Calculated properties

| formula | system | theory | smallest bond length between C of the adsorbate and Ru of the surface [angstrom] | smallest bond length between H of the adsorbate and Ru of the surface [angstrom] | smallest bond length between O of the adsorbate and Ru of the surface [angstrom] | r_max(C–H), adsorbate-internal bonds [angstrom] | C-O bond length of the adsorbed species [angstrom] | O-H bond length of the adsorbed species [angstrom] |
|---|---|---|---|---|---|---|---|---|
| CH2OH adsorbed on Ru(0001) precovered with 3.1 Me-amd per nm² | 1.59 nm² cell, Me-amd: N,N'-dimethylacetamidinate | rev-vdW-DF2 | 2.16 | 1.98 | 2.27 | 1.15 | 1.47 | 1.00 |